DFT results

formula & system & functional & remark & result \\
\hline
cleavage of the acetylacetonate ligand from adsorbed Al(C₂H₅)₂(acac) on Al/Ru-terminated RuAl(110) (both fragments remaining adsorbed) & acac: acetylacetonate & optB88-vdW//rev-vdW-DF2 & this method puts whole depositions too far uphill & reaction energy (each species adsorbed separately) 0.64 eV \\
dissociation of adsorbed Al(CH₃)F into adsorbed AlF and CH₃ on the Al-terminated (110) surface of D0₂₃ ZrAl₃ & - & rev-vdW-DF2 & this method puts whole depositions too far uphill & reaction energy (each species adsorbed separately) 0.60 eV \\
amorphous phase of Y₂O₃ & reaction Y-O + HBr → Y-Br + H-O of one molecule with one Y-O bond, at one 2.28 Å bond picked for a low transition state and for a low product, with the attacked Y bonded to 5 O, and the leaving O to 4 Y at angles of 92°, 92° and 132° to the bond & r²SCAN+rVV10 & this method missed its lab check on reaction energies; a learned potential made the glass; other bonds change too; the search is unsure in glasses with a metal; the molecule falls apart with no barrier; the attacked bond doesn't fully break; includes a lasting rearrangement of the glass & reaction energy (from the free gas and the empty glass, negative if favourable) -1.66 eV \\
Si(110), with one H on each top Si atom & etch step (*Si)(*SiH)SiH2 + H(g) → (*Si)SiH3 + *SiH• (H• breaking the Si-Si chain bond; once the site has reacted with 1 H2), 1.25 nm² cell & HSE06-D3(BJ)//r²SCAN+rVV10 & not checked against measurements & reaction energy (from the separated reactants to the product) -0.93 eV \\
reaction HCHO* → CH₂* + O* on Ru(0001) precovered with 1.3 DMBD per nm² & 1.59 nm² cell, dmbd: 2,3-dimethylbutadiene & rev-vdW-DF2 & not checked against measurements & reaction energy (each species adsorbed separately) -1.11 eV \\
the reaction EtCpH* → (EtCp)* + H* on Rh(100) & EtCpH: 1-ethylcyclopentadiene & rev-vdW-DF2 & not checked against measurements & reaction energy (each species adsorbed separately) -0.78 eV \\
amorphous GeO2 & reaction Ge-O + HBr → Ge-Br + H-O of one molecule with one Ge-O bond, at one 1.75 Å bond picked for a low transition state, with the attacked Ge bonded to 4 O, and the leaving O to 2 Ge at an angle of 127° to the bond & rev-vdW-DF2 on r²SCAN+rVV10 geometries & the same calculation in r2SCAN+rVV10 missed its lab check on reaction energies; a learned potential made the glass & reaction energy (from the free gas and the empty glass, negative if favourable) -0.89 eV \\
reaction Si2H6* → 2 SiH3* on Ni-terminated δ-Ni2Si(100) (axes b < a < c) precovered with 13.4 Si per nm² & slab area 1.05 × 10⁻¹⁴ cm² per cell & optB88-vdW//rev-vdW-DF2 & not checked against measurements; the surface itself rearranges & reaction energy (each species adsorbed separately) -1.33 eV \\
amorphous Hf2Si2O5N2 & reaction Hf-N + H2 → Hf-H + H-N of one molecule with one Hf-N bond, at one 2.05 Å bond picked for a low transition state, with the attacked Hf bonded to 4 O and 1 N, and the leaving N to 1 Si and 2 Hf at angles of 99° and 122° to the bond & PBE0-D3(BJ) on r²SCAN+rVV10 geometries & the same calculation in r2SCAN+rVV10 missed its lab check on reaction energies; a learned potential made the glass; other bonds change too; the search is unsure in glasses with a metal; the attacked bond doesn't fully break & reaction energy (from the free gas and the empty glass, negative if favourable) -0.19 eV \\
Ni(CH₃C(O)CHC(CH₂)O)* → Ni* + CH₃C(O)CHC(CH₂)O* on the Al-terminated Ni₂Al₃(10-11) surface & - & RPBE//rev-vdW-DF2 & this method puts whole depositions too far uphill & reaction energy (each species adsorbed separately) -0.67 eV \\
amorphous phase of GeSe₂ & reaction Ge-Se + HF → Ge-F + H-Se of one molecule with one Ge-Se bond, attack on the Ge of an GeSe2 unit at one 2.44 Å bond chosen for a low saddle point, leaving Se shared by 2 Ge with a bridging angle of 94° & r²SCAN on r²SCAN+rVV10 geometries & the same calculation in r2SCAN+rVV10 missed its lab check on reaction energies; a learned potential made the glass; the attacked bond doesn't fully break & reaction energy (from the free gas and the empty glass, negative if favourable) 0.18 eV \\
surface reaction SiH₄* + Br* → SiH₃* + HBr* on the Si-terminated Mo₅Si₃(110) surface & - & RPBE//rev-vdW-DF2 & not checked against measurements & reaction energy (each species adsorbed separately) 1.10 eV \\
splitting of surface-bound N₂H₄ into 2 surface-bound NH₂ fragments on molybdenum(321) with a pre-existing iodine coverage of 6.3 atoms per nm² & slab area 1.11 × 10⁻¹⁴ cm² per cell & optB88-vdW//rev-vdW-DF2 & not checked against measurements & reaction energy (each species adsorbed separately) -2.66 eV \\
dissociation of adsorbed CHCHNH₂ into CHCHNH* and H* on Al-terminated NiAl(100) & - & rev-vdW-DF2 & not checked against measurements & reaction energy (each species adsorbed separately) -0.39 eV \\
silanol-terminated SiO₂(101) in the α-cristobalite structure, α_OH = 4.9 OH/nm² (single silanols only) & reaction O-H* + O-SiCl3* → (O)2SiCl2* + HCl (later ligand exchange; following O-H* + SiCl4 → O-SiCl3* + HCl; the grafted Si is bonded to one O of the surface), slab model with a 1.63 nm² lateral cell & r²SCAN+rVV10 & not checked against measurements & reaction energy (to the separated products) 0.29 eV; reaction energy (to the adsorbed products, before desorption) -0.06 eV; desorption energy of the gaseous product 0.35 eV \\
reaction Al(hfac)Cl2* → Al(hfac)Cl* + Cl* on Al/Cu-terminated θ-CuAl2(101) & hfac: hexafluoroacetylacetonate & RPBE//rev-vdW-DF2 & this method puts whole depositions too far uphill; the surface itself rearranges & reaction energy (each species adsorbed separately) -0.47 eV \\
NH₃_ads + Cl_ads → NH₂_ads + HCl_ads on mixed Al/Cu-terminated η2-CuAl(001) (b < c < a) & - & optB88-vdW//rev-vdW-DF2 & not checked against measurements & reaction energy (each species adsorbed separately) 1.31 eV \\
hydroxylated rutile SnO₂(110) (4.7 terminal OH nm⁻², 4.7 bridging OH nm⁻²) & reaction O-Sn(NMe2)3* → O-Sn(NMe2)(NMeCH2)* + HNMe2 (hydrogen transfer between ligands; following O-H* + Sn(NMe2)4 → O-Sn(NMe2)3* + HNMe2; the grafted Sn is bonded to one O and one OH of the surface), slab model with a 1.29 nm² lateral cell & rev-vdW-DF2//r²SCAN+rVV10 & not checked against measurements; a structure isn't fully relaxed; sensitive to the slab's thickness; the starting surface has a lower form & reaction energy (to the separated products, at the best site found) 1.76 eV \\
Cl transfer to the surface (TaCl₅* → TaCl₄* + Cl*) on the Al-terminated Al₃Ta(110) slab with a preadsorbed I layer of 4.3 atoms nm⁻² & slab area 1.4 × 10⁻¹⁴ cm² per cell & r²SCAN+rVV10//rev-vdW-DF2 & this method puts whole depositions too far uphill; the layer rearranges into a higher form than its reference, and a lower one may exist; an adsorbed state may be short-lived & reaction energy (each species adsorbed separately) -0.34 eV \\
reaction Si2Cl6* → 2 SiCl3* on Si/Ti-terminated C54-TiSi2(131) (axes a < b < c) & - & rev-vdW-DF2 & not checked against measurements & reaction energy (each species adsorbed separately) -3.04 eV \\
β-Si₃N₄(10-10) with surface group densities of 4.5 nm⁻² for NH₂ and 4.5 nm⁻² for NH & etch step (*N)SiF3 + HCl(g) → *NH + SiClF3(g) (HCl breaking the last Si-N back bond; once the site has reacted with 2 HF; the site also has a dative bond to *NH2), simulation box with 1.32 nm² in-plane area & rev-vdW-DF2//r²SCAN+rVV10 & not checked against measurements & reaction energy (from the separated reactants to the separated products) 0.11 eV \\
amorphous phase of InGaZnO₄ & reaction Zn-O + HCl → Zn-Cl + H-O of one molecule with one Zn-O bond, single 1.92 Å bond chosen for low E_TS, 4 O around the attacked Zn, 2 Ga and 1 Zn around the leaving O, whose other bonds make 122° and 123° with this one & r²SCAN on r²SCAN+rVV10 geometries & the same calculation in r2SCAN+rVV10 missed its lab check on reaction energies; a learned potential made the glass; other bonds change too; the search is unsure in glasses with a metal; the molecule falls apart with no barrier; the attacked bond doesn't fully break; the energy may include a settling of the glass & reaction energy (from the free gas and the empty glass, negative if favourable) -0.12 eV \\
CoH(PF₃)₄* → CoH(PF₃)₃* + PF₃* on Co/Si-terminated CoSi(100) with 15.4 Si/nm² preadsorbed & slab area 1.56 × 10⁻¹⁴ cm² per cell & RPBE//rev-vdW-DF2 & this method puts whole depositions too far uphill; the layer is metastable & reaction energy (each species adsorbed separately) -0.01 eV \\
the reaction Hf(N(CH3)2)3(Cp)* + H* → Hf(N(CH3)2)2(Cp)* + HN(CH3)2* on Si-terminated HfSi(210) (axes b < c < a) & - & RPBE//rev-vdW-DF2 & this method puts whole depositions too far uphill & reaction energy (each species adsorbed separately) -1.61 eV \\
decomposition of surface-bound CHCHCHCHCHCH to surface-bound CHCHCHCHCCH and hydrogen adatom on W(110) & - & RPBE//rev-vdW-DF2 & not checked against measurements & reaction energy (each species adsorbed separately) -0.98 eV \\
decomposition of surface-bound HCOO to surface-bound HCO and oxygen adatom on Pt(111) & - & optB88-vdW//rev-vdW-DF2 & not checked against measurements & reaction energy (each species adsorbed separately) 0.76 eV \\
amorphous HfAl2O5 & reaction Al-O + H2 → Al-H + H-O of one molecule with one Al-O bond, at one 1.66 Å bond picked for a low transition state, with the attacked Al bonded to 4 O, and the leaving O to 2 Al at an angle of 139° to the bond & PBE0-D3(BJ) on r²SCAN+rVV10 geometries & the same calculation in r2SCAN+rVV10 missed its lab check on reaction energies; a learned potential made the glass; other bonds change too; the search is unsure in glasses with a metal; the attacked bond doesn't fully break & reaction energy (from the free gas and the empty glass, negative if favourable) 0.81 eV \\
elementary step COOH* + * → CO* + OH* on Ir(100) & - & r²SCAN+rVV10//rev-vdW-DF2 & not checked against measurements & reaction energy (each species adsorbed separately) -0.76 eV \\
otherwise H-terminated 3C-SiC(001)-(2×1) surface & reaction SiH2(g) → SiH2* (addition to dangling bonds; one Si atom bonds to the bare site) at a bare Si atom, H on an adjacent Si, 1.52 nm² surface cell & ωB97M-V//r²SCAN+rVV10 & not checked against measurements; a structure isn't fully relaxed & reaction energy (from the separated reactants to the product) -2.43 eV \\
reaction CO* → C* + O* on Ru/Si-terminated CsCl-type RuSi(110) precovered with 6.2 CO per nm² & slab area 0.97 × 10⁻¹⁴ cm² per cell & r²SCAN+rVV10//rev-vdW-DF2 & not checked against measurements & reaction energy (each species adsorbed separately) 0.15 eV \\
adsorbate-free CuO(111) & ligand transfer O* + SF4 → O-SF3* + F*, which hands F to a top Cu atom (originally bonded to 3 O), periodic surface cell, 1.39 nm² in area & r²SCAN+rVV10 & not checked against measurements; r2SCAN+rVV10 distorts this crystal's cell & reaction energy (from the separated reactants to the product) -1.35 eV \\
otherwise clean AlSb(110) surface & reaction C2H5* + H* → C2H6(g) (recombinative desorption) at two top atoms that face each other across a trough (Al-C2H5 and Sb-H), slab model with a 1.61 nm² lateral cell & rev-vdW-DF2//r²SCAN+rVV10 & not checked against measurements & reaction energy (to the separated products) -0.56 eV; reaction energy (to the adsorbed products, before desorption) -0.79 eV; desorption energy of the gaseous product 0.22 eV \\